At the rev-vdW-DF2 level, WMoTe4 [P-6m2] (ε_biax = -0.8% in the (0001) plane) shows a volume of 25.1 Å³ per atom.

At the DFT-PBEsol level, CdZnAsBr [R3m] shows a lattice parameter a of 4.390 Å, a c lattice constant of 20.28 Å, a calculated density of 4.896 g/cc and a mean NN distance of 2.492 Å.

At the DFT-r2SCAN level, BaCaZr2O6 [Amm2] shows an electron effective mass of 0.76 m_0.

At the DFT-r2SCAN level, GaIn3O6 [Cm] shows a computed energy band gap of 1.48 eV.

According to DFT-PBEsol, Al2NP [P-4m2] has a calculated density of 2.783 g/cc, a mean NN distance of 2.058 Å, a lattice parameter a of 3.476 Å, a c lattice constant of 4.885 Å and an average distance from the Al site to its 4 nearest neighbors of 2.136 Å.

At the SevenNet-0 (machine-learned potential) level, HfMo2Cr [P2/m] (sheared by +1.12% between the [010] and [100] axes) (remark: doubtful: it relaxed to a cell whose proportions differ from the given one's by over 8%) shows an energy difference ΔE with respect to the unstrained lattice of 0.202 meV per atom and a shear stress component of 0.352 GPa.

According to DFT-PBE, barium aluminosilicate [P-3] has a computed energy band gap of 5.05 eV.

At the GLLB-SC level, vacancy-ordered double perovskite potassium bromoplatinate [Fm-3m] shows an electron effective mass of 0.56 m_0.

According to DFT-PBEsol, Ca2VN3 [C2/c] (+0.75% biaxial strain in the (001) plane) has a longest V–neighbour distance in the first coordination sphere of 1.861 Å and a relative change in the (001) interplanar spacing of -0.444 %.

At the mBJ level, GaIn3N4 [P3m1] shows a computed energy band gap of 1.06 eV.

According to DFT-r2SCAN, V3PtZn8 [P4/mmm] (remark: not the ground state) has a net spin moment of 0.37 Bohr magnetons per atom.

According to DFT-PBE, HfSnO4 [Cmmm] (+3% strain applied along the [100] axis) has an energy difference ΔE with respect to the unstrained lattice of 10.29 meV per atom and an applied uniaxial stress (σ > 0 for tension) of 8.737 GPa.